Calculated properties

Q: What does LDA give for WTeO3Se3 (space group Cmm2) (at 2 GPa)?
A: The unit-cell edge length a is 7.660 angstrom, the unit-cell parameter b is 9.326 angstrom, the lattice parameter c is 5.340 angstrom, the density ρ is 5.192 g/cm³, the mean NN distance is 2.098 angstrom and the distance from tungsten to the closest atom in its first coordination shell is 1.722 angstrom.